| Crystal | Symmetry | Theory | Result |
|---|---|---|---|
| orthorhombic NaAuPb | Imm2 | r2SCAN | decomposition energy ΔEd (compound minus competing phases) 12 meV per atom; electronic DOS g(EF) 0.28 per eV per atom |
| RbPb2F5 | Immm | HSE06 | net magnetic moment μ 0.00 μB per atom |